| compound | system | theory | remark | ¹⁷O quadrupole coupling constant (C_Q) [MHz] |
|---|---|---|---|---|
| InGaZnO4 (amorphous, quench rate = 3 K/ps) | O atom (bonded to 2 In, 1 Ga and 1 Zn; 3.98 Å from the defect) at interstitial H (charge -1; as a hydroxyl; nearest metals Zn at 2.4 Å, Ga at 2.5 Å, In at 2.6 Å, In at 2.7 Å and Zn at 3.0 Å) | LAK on r2SCAN geometries | such values missed their lab check; a learned potential made the glass; it may ionize in a larger cell; metals trap two of the electrons, and in HSE06 such forms are almost never as stable as charge +1; includes a lasting rearrangement of the glass | 2.52 |